| Compound | System | Theory | Remark | Result |
|---|---|---|---|---|
| (101)-oriented alpha-cristobalite SiO$_2$ with a silanol number of 4.9 OH/nm2 (all single silanols) | reaction Sn-O-H* + ZrCl4 → Sn-O-ZrCl3* + HCl (next cycle's ligand exchange; following O-H* + SnCl4 → O-SnCl3* + HCl and then O-SnCl3* + H2O → O-SnCl2(OH)* + HCl and then O-SnCl2(OH)* + H2O → O-SnCl(OH)2* + HCl and then O-SnCl(OH)2* + H2O → O-Sn(OH)3* + HCl; the grafted Sn is bonded to one O and one OH of the surface), A$_{cell}$ = 1.63 nm² | transition-state theory on r2SCAN+rVV10 | this method missed its lab check on barriers; a lower path may exist; the products lie above the transition state; the starting surface has a lower form | log10 of the rate constant (s⁻¹) for reaction from the adsorbed state at 100 °C 0.5; log10 of the rate constant (s⁻¹) for reaction from the adsorbed state at 200 °C 3.2; log10 of the rate constant (s⁻¹) for reaction from the adsorbed state at 300 °C 5.0; log10 of the rate constant (s⁻¹) for reaction from the adsorbed state at 400 °C 6.3 |
| MoCl$_5$(ads) on B-precovered Mo(321) with an B areal density of 16.2 × 10^14 cm⁻² | slab cell with a surface area of 1.11 nm² | optB88-vdW//rev-vdW-DF2 | the same calculation in rev-vdW-DF2 missed its lab check on clean surfaces; it may split as it lands; an adsorbed state may be short-lived; the search may have missed a lower arrangement of the layer; the clean surface was searched harder than the layer | ΔΔE_ads vs. clean surface (positive = weaker binding) 2.75 eV |
| CH$_3$CH$_2$OH on PF$_3$-precovered Ru(0001) (2.9 PF$_3$/nm²) | slab cell with a surface area of 1.02 nm² | optB88-vdW//rev-vdW-DF2 | the same calculation in rev-vdW-DF2 missed its lab check on clean surfaces | binding energy to the surface (negative if bound) -1.12 eV; ΔΔE_ads vs. clean surface (positive = weaker binding) -0.24 eV |
| Cr-doped Σ3 (111)[1$\bar{1}$0] symmetric tilt grain boundary of fcc Cu | 1 solute atom per 0.66 nm² | PBEsol | the same calculation in r2SCAN missed its lab check | solute binding energy at the most stable site relative to a substitutional site in bulk Cu, negative if bound 0.03 eV |
| cluster of 3 iron atoms on bare NiSi(010), Pnma setting with b the shortest axis | most stable structure found, including reactions with the surface | RPBE | the same calculation in r2SCAN+rVV10 missed its lab check; may include a change of the surface itself; it reacts with the surface, and a lower structure may well be missing; the thin slab distorts; the surface is metastable, as it has a lower form | per-atom dissociation energy of the supported cluster into isolated adatoms 0.17 eV; per-atom energy with the bulk metal as zero -0.13 eV; E$_b$ = (E$_{slab}$ + n E$_{atom}$ − E$_{cluster}$/slab)/n 4.40 eV |
| amorphous Ga-Zn oxide (Ga:Zn = 5:1) | O atom (neighbours Ga at 1.81 Å (which has 5 O), Ga at 1.83 Å (5 O), Zn at 1.99 Å (4 O); 3.27 Å from the defect) at an O vacancy holding one H (charge -1; as H on metal; the missing O was bonded to 2 Ga and 2 Zn; nearest metals Zn at 1.6 Å, Ga at 1.8 Å, Ga at 2.1 Å, Zn at 2.2 Å and Ga at 3.2 Å) | r2SCAN | not checked against measurements; a learned potential made the glass; metals trap two of the electrons; without the cell's charged background, about 0.2 eV higher per unit of positive charge; with the core hole its sign may differ | initial-state O 1s binding energy relative to the average for oxygen in the defect-free film -0.71 eV; initial-state O 1s core-level shift (CLS) from the same atom's binding energy in the pristine structure -0.80 eV |
| oxygen-deficient ferroelectric o-phase Hf$_{0.5}$Zr$_{0.5}$O$_2$ (Pca2_1), uncompensated, O-site vacancy fraction 1.56% | (111) epitaxial film, biaxial strain of 0%, alloy modelled by one Hf$_{16}$Zr$_{16}$O$_{63}$ SQS, spatially uniform switching where the spacer layers turn polar and the polar layers turn into spacers | r2SCAN | not checked against measurements | transition-state energy for polarization switching, relative to the initial polar state 59.9 meV per formula unit; energy offset of the reversed-polarization state from the starting state, without dopant migration 8.2 meV per formula unit; switched charge density along c divided by two (P$_s$) 52.1 μC/cm² |
| MoCl$_4$* + Si* → MoCl$_3$* + SiCl* on Si-terminated tetragonal MoSi$_2$(112) with a Si precoverage of 16.9 per nm² | slab cell with a surface area of 1.24 nm² | harmonic transition-state theory on RPBE//rev-vdW-DF2 | the surface itself rearranges; the layer rearranges into a lower form than its reference; the layer has a lower arrangement that the search missed; may be too fast, as any rise to the separated fragments isn't counted | 200 °C forward rate constant per site at unit coverages, log10(k/s⁻¹) 11.0; 300 °C forward rate constant per site at unit coverages, log10(k/s⁻¹) 11.4; 400 °C forward rate constant per site at unit coverages, log10(k/s⁻¹) 11.7 |
| 2H-molybdenum diselenide | cobalt-on-molybdenum substitution ($\mathrm{Co_{Mo}}$) | HSE06 | a charge may not be stable; this method missed its lab check | highest stable defect charge state 1 e |
| amorphous In-Ga-Zn-O (In:Ga:Zn = 1:4:1) | Ga atom (neighbours O at 1.86, 1.86, 1.86 and 1.87 Å; nearest metal Ga at 2.86 Å; 2.34 Å from the defect) at an O vacancy (charge +2; the missing O was bonded to 1 In and 3 Ga; nearest metals Ga at 2.1 Å, Ga at 2.2 Å, Ga at 2.3 Å, In at 2.5 Å and Ga at 3.1 Å) | HSE06 on r2SCAN geometries | such values missed their lab check; a learned potential made the glass; includes a lasting rearrangement of the glass | NQCC C_Q for Ga-71 17.0 MHz; EFG asymmetry parameter η 0.24 |
| cubic indium(III) oxide | native oxygen interstitial paired with a hydrogen interstitial ($\mathrm{O_{i}}$–$\mathrm{H_{i}}$), spin-polarized, total moment 1 μB at charge state +2 and 0 μB at charge state +1, not the lowest-energy structure but a metastable one at charge state +2 | HSE06 | the pair isn't bound at some charges; from an extrapolated curve; such barriers missed their lab check, and real ones can be far lower | Marcus activation energy for electron capture by the defect in charge state +2 0.15 eV |
| a free-standing (-111) film of 6 cation layers cut from monoclinic (P21/c) HfO2 | with 2 H2O taken up on each face, doped with 2 Gd for Hf and 1 O vacancy per 44 Å² cell, dopants in the outermost cation layer | r2SCAN+rVV10 | not checked against measurements | layer-resolved mean bond-vector change on doping, cation layer 1 from the dopant side 0.39 angstrom; layer-resolved mean bond-vector change on doping, cation layer 2 from the dopant side 0.07 angstrom; layer-resolved mean bond-vector change on doping, cation layer 3 from the dopant side 0.02 angstrom; layer-resolved mean bond-vector change on doping, cation layer 4 from the dopant side 0.01 angstrom; layer-resolved mean bond-vector change on doping, cation layer 5 from the dopant side 0.00 angstrom; layer-resolved mean bond-vector change on doping, cation layer 6 from the dopant side 0.00 angstrom |